Compound; Space group; Theory; N(E) within ~0.4 eV of E_F [states/eV per atom]
Ru2Ni3Si10; Immm; DFT (PBEsol); 0.297
ZrBe5; R32; DFT (r2SCAN); 0.282